First-principles data

Formula	Method	Remark	Energy of the substitutional C above the most stable state of C there [eV]	Energy of the interstitial C above the most stable state of C there [eV]
C diffusion along the (21-31) twin boundary in hcp Ru	r²SCAN	this method missed its lab check	1.32	0.00